Calculated properties

N on O's site with added H near the interface of amorphous HfO2 on amorphous In3GaZn2O8, 0.5 Å into the amorphous In3GaZn2O8 from interface 1; HSE (remark: one site in one model; shallow levels aren't counted; the passivant doesn't stay bonded at the defect; includes a wider rearrangement of the stack; a more oxidized form may be more stable); stable charge state at the a-In3GaZn2O8 VBM: 6 e; charge state of lowest formation energy at the conduction band minimum of amorphous In3GaZn2O8: 0.00 e